Calculated properties

According to r2SCAN with HSE06 band edges, Ag on Si's site in zinc-blende GeSi (F-43m) has a ZPL energy for hole capture by the -1 charge state of 0.66 eV, a relaxation energy for hole capture in charge state -1 of 0.10 eV, an average phonon energy for hole capture in charge state -1 of 30 meV, a lower limit on the Huang–Rhys factor for hole capture by a center of charge -1 of 3.4, a classical barrier height E_b for nonradiative h⁺ capture at q = -1 of 0.76 eV and an emission linewidth at 300 K for hole capture by the -1 charge state of 0.18 eV. At the HSE06 hybrid DFT level, a chromium substitutional on niobium in trigonal NbLiO₃ (remark: a charge may not be stable; this method missed its lab check on levels) shows a zero-phonon transition energy for electron capture by the q = -1 defect of 2.96 eV, a relaxation energy for electron capture in charge state -1 of 1.42 eV, a mean energy of the phonons coupled to electron capture by a center of charge -1 of 84 meV, a Huang–Rhys factor S (lower bound, electron capture, q = -1) of 17.0, a classical electron capture barrier ΔE_b (initial charge -1) of 0.41 eV and a PL peak position for radiative electron capture by the -1 charge state of 1.53 eV. At the DD-RSH-CAM level, an oxygen interstitial defect in β-Si₃N₄ (remark: a lower state may be missing; this method missed its lab check on levels) shows a ZPL energy for hole capture by the -2 charge state of 3.47 eV, a relaxation energy for hole capture in charge state -2 of 1.65 eV, an average phonon energy for hole capture in charge state -2 of 70 meV, a lower limit on the Huang–Rhys factor for hole capture by a center of charge -2 of 23.5, a classical barrier height E_b for nonradiative h⁺ capture at q = -2 of 0.51 eV and a PL band maximum ħω_max for radiative capture of a VBM hole in charge state -2 of 1.83 eV. According to DD-RSH-CAM, Cr on Ta's site in B-Ta2O5 (C2/c) (remark: this method missed its lab check on levels) has a zero-phonon transition energy for electron capture by the q = -1 defect of 3.29 eV, a relaxation energy for electron capture in charge state -1 of 1.84 eV, a mean energy of the phonons coupled to electron capture by a center of charge -1 of 49 meV, a Huang–Rhys factor S (lower bound, electron capture, q = -1) of 37.8, a classical electron capture barrier ΔE_b (initial charge -1) of 0.28 eV and a PL peak position for radiative electron capture by the -1 charge state of 1.45 eV.